Calculations on a Ni4CaP3(110) slab (space group P4/mmm, tetragonal) (sites: 1) with RPA, on RPBE's structures yield an adsorption energy of CO in the random phase approximation of -1.36 eV.
With r²SCAN, we obtain for Au4Sr3Ge4 (space group Immm, orthorhombic) a bulk modulus of 68 GPa.
Calculations on Hf4BN2 (space group Cmcm, orthorhombic) with r²SCAN yield a particle elongation (Gibbs–Wulff construction) of 1.02, a degree of flatness of the equilibrium particle shape of 1.019, a Wulff area fraction of the main facet family of 37 %, an area-averaged γ of the equilibrium crystal shape (ECS) of 2.19 J/m², a formation energy of a 5 nm nanoparticle of -1.093 eV atom⁻¹ and a sphericity of the Wulff shape of 0.93.
Calculations on CdErCsTe3 (space group Cmcm, orthorhombic) with HSE06 (remark: 4f levels left out) yield a calculated lowest direct bandgap of 2.27 eV.